Simulation summary

| Crystal | Space group | Method | Remark | Magnetic moment per atom [μ_B/atom] |
|---|---|---|---|---|
| Sr29Ac2O32 | C2/m | r2SCAN | - | 0.00 |
| orthorhombic KNa3Ni8Co4O16 | #65 | r2SCAN+U+rVV10 | - | 0.00 |
| tetragonal Ta3WNS | #99 | r2SCAN+rVV10 | - | 0.00 |
| Mg21Ta10N30 | Cm | PBEsol | - | 0.00 |
| hexagonal LiBaP | #187 | HSE06 | - | 0.00 |
| orthorhombic Na3Ca2NbO6 | #70 | PBEsol | - | 0.00 |
| orthorhombic Ru2NbO6 | #65 | r2SCAN | the magnetic order is undecided | 0.00 |
| monoclinic Li4Mg5Ta2O12 | #5 | r2SCAN | - | 0.00 |
| hexagonal LiNi2SbTe2 | #194 | r2SCAN | - | 0.00 |
| Pr3VO7 | P63 | r2SCAN | 4f moments left out | 0.00 |
| trigonal Te2Se | #164 | rev-vdW-DF2 | - | 0.00 |
| trigonal TaRh2B2 | #144 | r2SCAN | - | 0.00 |